First-principles data

r2SCAN meta-GGA run on orthorhombic LuNiGe [Pnma] finished: germanium 4s occupation number per atom = 1.3, normalized first moment of the occupied Ge 4s projected density of states about E_F = -9.17 eV, germanium 4p occupation number per atom = 3.2, normalized first moment of the occupied Ge 4p projected density of states about E_F = -3.13 eV
r2SCAN meta-GGA run on orthorhombic CaIrInSn [Amm2] finished: tin 5s occupation number per atom = 1.4, normalized first moment of the occupied Sn 5s projected density of states about E_F = -7.68 eV, tin 5p occupation number per atom = 2.9, normalized first moment of the occupied Sn 5p projected density of states about E_F = -3.16 eV
r2SCAN+rVV10 run on TlCaI3 [Cmcm] finished: thallium 6s occupation number per atom = 2.0, occupied Tl 6s band center relative to the valence band maximum = -3.79 eV, thallium 6p occupation number per atom = 0.9, iodine 5p occupation number per atom = 5.5, occupied I 5p band center relative to the valence band maximum = -1.32 eV
r2SCAN meta-GGA run on rhombohedral LiFe6Ge4 [R-3m] finished: iron 3d occupation number per atom = 6.8, normalized first moment of the occupied Fe 3d projected density of states about E_F = -2.84 eV, germanium 4s occupation number per atom = 1.5, normalized first moment of the occupied Ge 4s projected density of states about E_F = -9.52 eV, germanium 4p occupation number per atom = 3.2, normalized first moment of the occupied Ge 4p projected density of states about E_F = -4.02 eV
r2SCAN meta-GGA run on rhombohedral Sr2Au6GaSi [R-3m] finished: gold 5d occupation number per atom = 9.7, normalized first moment of the occupied Au 5d projected density of states about E_F = -4.96 eV, gallium 4s occupation number per atom = 1.3, normalized first moment of the occupied Ga 4s projected density of states about E_F = -7.60 eV, gallium 4p occupation number per atom = 3.0, normalized first moment of the occupied Ga 4p projected density of states about E_F = -3.40 eV
r2SCAN meta-GGA run on orthorhombic Ba3Rh2Sn2 [Pbcm] finished: tin 5p occupation number per atom = 3.4, normalized first moment of the occupied Sn 5p projected density of states about E_F = -1.77 eV
r2SCAN+rVV10 run on monoclinic Rb2PbHfS4 [C2/c] finished: sulfur 3p occupation number per atom = 4.9, occupied S 3p band center relative to the valence band maximum = -2.13 eV
r2SCAN meta-GGA run on rhombohedral ScTi2Zn9 [R-3m] finished: scandium 3d occupation number per atom = 2.2, normalized first moment of the occupied Sc 3d projected density of states about E_F = -1.69 eV, titanium 3d occupation number per atom = 3.2, normalized first moment of the occupied Ti 3d projected density of states about E_F = -1.29 eV, zinc 3d occupation number per atom = 10, normalized first moment of the occupied Zn 3d projected density of states about E_F = -7.70 eV